Calculated properties

| Formula | Case | Functional | Remark | Result |
|---|---|---|---|---|
| clean (110) surface of tungsten | reaction Mo(PhEt)2 → C16H19Mo* + H* (by C-H scission; Mo(PhEt)2 = bis(ethylbenzene)molybdenum) at a full inhibitor layer of bis(dimethylamino)dimethylsilane (bound by SiMe2(NMe2)2 → SiC4H12N* + C2H6N*; 1.3 per nm²), less one molecule per cell,, 1.48 nm² supercell | r²SCAN+rVV10 | not checked against measurements; a structure isn't fully relaxed | apparent activation energy relative to the separated reactants -2.48 eV; shift of the transition-state energy by the inhibitor, inhibited less uninhibited surface, each at its best site 1.42 eV; energy change of reaction from isolated reactants to adsorbed products -3.60 eV |
| amorphous SiO2 surface bearing 4.1 OH groups per nm² | reaction [C11H19O2]* + Hf(NMe2)4 → NMe2* + [C11H19O2]Hf(NMe2)3 (Hf(NMe2)4 = tetrakis(dimethylamido)hafnium) at a full inhibitor layer of 2,2,6,6-tetramethyl-3,5-heptanedione (enol) (bound by Hthd + OH* → C11H19O2* + H2O; 1.4 per nm²), 1.45 nm² supercell | HSE06-D3(BJ)//r²SCAN+rVV10 | not checked against measurements; a higher saddle may lie on the way; one patch of a glass that a learned potential made; the reference layer relaxed to a lower form; the slab has a lower form | apparent activation energy relative to the separated reactants 2.57 eV; surface reaction barrier starting from the adsorbed state 3.46 eV |
| clean (0001) surface of ruthenium | reaction Hf(MeCp)2Me(OMe) → C14H19HfO* + H* (by C-H scission; Hf(MeCp)2Me(OMe) = methoxo(methyl)bis(methylcyclopentadienyl)hafnium) at a full inhibitor layer of 3-hexyne (bound by hexyne → C6H9* + ½ H2; 3.2 per nm²), 1.57 nm² supercell | optB88-vdW//r²SCAN+rVV10 | not checked against measurements | apparent activation energy relative to the separated reactants 1.33 eV; surface reaction barrier starting from the adsorbed state 2.27 eV; shift of the transition-state energy by the inhibitor, inhibited less uninhibited surface, each at its best site 2.91 eV |
| amorphous Al2O3 surface bearing 7.2 OH groups per nm² | reaction [C5H9O2]* + MoCl5 → Cl* + [C5H9O2]MoCl4* at a full inhibitor layer of pivalic acid (bound by tBuCOOH + OH* → C5H9O2* + H2O; 3.6 per nm²), 1.11 nm² supercell | HSE06-D3(BJ)//r²SCAN+rVV10 | not checked against measurements; from a constrained structure, not a true saddle; its electronic state is in doubt; one patch of a glass that a learned potential made; the slab has a lower form | apparent activation energy relative to the separated reactants 3.22 eV; surface reaction barrier starting from the adsorbed state 3.74 eV |
| amorphous Si3N4 with 4.3 NH2 and 4.3 NH per nm² | reaction N-H* + Ru(EtCp)(dmpd) → N-Ru(EtCp)* + Hdmpd (Ru(EtCp)(dmpd) = (2,4-dimethylpentadienyl)(ethylcyclopentadienyl)ruthenium) at a full inhibitor layer of acetic acid (bound by AcOH + NH2* → C2H3O2* + NH3; 4.3 per nm²), 1.16 nm² cell | optB88-vdW//r²SCAN+rVV10 | not checked against measurements; from a constrained structure, not a true saddle; its edge-sharing tetrahedra may be unusually reactive; one patch of a glass that a learned potential made; the slab has a lower form | apparent activation energy relative to the separated reactants 1.74 eV; surface reaction barrier starting from the adsorbed state 2.94 eV; shift of the transition-state energy by the inhibitor, inhibited less uninhibited surface, each at its best site 1.68 eV |